{"compound": "monoclinic ordered GaSe0.75S0.25", "space_group": "Cm, monoclinic", "method": "the study of doping limits (r2SCAN+rVV10, against HSE06's band edges)", "p-type pinning level E_pin − E_VBM [eV]": -0.57}
{"compound": "orthorhombic In5SnSb3Te", "space_group": "C222_1, orthorhombic", "method": "the study of doping limits (r2SCAN+rVV10, against HSE06's band edges)", "p-type pinning level E_pin − E_VBM [eV]": 0.27, "n-type doping limit (E_CBM − EF) [eV]": -0.15, "lesser of the p-type doping limit above EV and the n-type doping limit below EC [eV]": -0.15}
{"compound": "monoclinic Mg2HgS3", "space_group": "Cc, monoclinic", "method": "the study of doping limits (r2SCAN+rVV10, against HSE06's band edges)", "p-type pinning level E_pin − E_VBM [eV]": 0.49, "n-type doping limit (E_CBM − EF) [eV]": 0.10}
{"compound": "orthorhombic CdGaSbTe", "space_group": "I2_12_12_1, orthorhombic", "method": "the study of doping limits (r2SCAN+rVV10, against HSE06's band edges)", "p-type pinning level E_pin − E_VBM [eV]": 0.14, "n-type doping limit (E_CBM − EF) [eV]": 0.05, "lesser of the p-type doping limit above EV and the n-type doping limit below EC [eV]": 0.05}
{"compound": "columbite-type ZrTi2O6", "method": "the study of doping limits (r2SCAN, against HSE06's band edges)", "p-type pinning level E_pin − E_VBM [eV]": 1.61, "n-type doping limit (E_CBM − EF) [eV]": 0.05}
{"compound": "monoclinic Hg2BeTe3", "space_group": "Cc, monoclinic", "method": "the study of doping limits (r2SCAN+rVV10, against HSE06's band edges)", "p-type pinning level E_pin − E_VBM [eV]": -0.42, "n-type doping limit (E_CBM − EF) [eV]": 0.32}
{"compound": "trigonal BaZn2As2", "space_group": "P-3m1, trigonal", "method": "the study of doping limits (r2SCAN, against HSE06's band edges)", "p-type pinning level E_pin − E_VBM [eV]": -0.72, "n-type doping limit (E_CBM − EF) [eV]": -0.18, "lesser of the p-type doping limit above EV and the n-type doping limit below EC [eV]": -0.72}
{"compound": "orthorhombic Mg2CdSe3", "space_group": "Cmc2_1, orthorhombic", "method": "the study of doping limits (r2SCAN+rVV10, against HSE06's band edges)", "p-type pinning level E_pin − E_VBM [eV]": 0.18, "n-type doping limit (E_CBM − EF) [eV]": -0.24, "larger of the doping-limit offsets EC − E_lim(n) and E_lim(p) − EV [eV]": 0.18}
{"compound": "monoclinic C6H4N2S4", "space_group": "P2_1/c, monoclinic", "method": "the study of doping limits (r2SCAN+rVV10, against HSE06's band edges)", "p-type pinning level E_pin − E_VBM [eV]": 0.39}
{"compound": "YBiGeO5", "space_group": "Pbca", "method": "the study of doping limits (r2SCAN, against HSE06's band edges)", "p-type pinning level E_pin − E_VBM [eV]": 1.06}
{"compound": "orthorhombic MgBe2Te3", "space_group": "Cmc2_1, orthorhombic", "method": "the study of doping limits (r2SCAN+rVV10, against HSE06's band edges)", "p-type pinning level E_pin − E_VBM [eV]": -0.45, "n-type doping limit (E_CBM − EF) [eV]": 1.05}
{"compound": "AgZnInSe3", "space_group": "C2221", "method": "the study of doping limits (r2SCAN, against HSE06's band edges)", "p-type pinning level E_pin − E_VBM [eV]": 0.37, "n-type doping limit (E_CBM − EF) [eV]": -0.04, "larger of the doping-limit offsets EC − E_lim(n) and E_lim(p) − EV [eV]": 0.37}